When a single W dopant replacing a host atom 3.9 Å under the Pd(100) surface is calculated with rev-vdW-DF2, the perpendicular height of tungsten measured from the outermost atoms of the clean surface is -3.87 angstrom, the W displacement from the ideal lattice site is 0.01 angstrom, the r(W–nearest Pd) is 2.71 angstrom, the q_Bader(W) is 1.17 e and the maximum host-atom displacement Δr_max is 0.05 angstrom. When an Ag interstitial in Ge (growth conditions chosen to minimise the dopant's formation energy, Ag chemical potential 0 eV referenced to the element) is calculated with r²SCAN with HSE06 band edges (remark: an unsure finite-size correction; a lower state may be missing; not checked against measurements), the defect formation energy of the +1 charge state for E_F at the valence band edge is 2.07 eV and the defect formation energy with E_F halfway between the VBM and CBM is 2.45 eV.